Simulation summary

crystal & symmetry & case & functional & remark & result \\
\hline
Ti-Ta-Al compound Ti2TaAl3 & Pmmm & +3% isotropic strain within the (100) plane & DFT-LDA & - & theoretical band gap 0.00 eV \\
Ti3NbC4 (titanium niobium carbide) & P-43m & +2% [110] uniaxial strain, lateral dimensions fixed & GFN1-xTB (tight binding) & - & energy relative to the unstrained cell 3.422 meV/atom; uniaxial stress, positive in tension 4.163 GPa \\
perovskite KNiF3 & Pm-3m & +0.8% biaxial strain in the (001) plane & RPBE & doubtful & lowest optical phonon at the zone centre (negative if imaginary) 127.3 cm⁻¹ \\
CoBr2 (cobalt bromide) & - & freestanding sheet & DFT (PBEsol) & - & net magnetic moment 1.00 μB/atom \\